- one-OH-one-H-per-dimer Ge(100)-(2×1) with all OH on the same side of the row, after 3.1 nm⁻² of the OH is displaced by Cl, reaction OH(surface) + 1/2 Cl2(g) → Cl(surface) + 1/2 O2(g) + 1/2 H2(g), surface area of 1.28 nm² per cell: RPBE//r2SCAN+rVV10 (remark: r2SCAN+rVV10 missed its lab check on metals) coverage-averaged reaction energy, 0 → this coverage 0.88 eV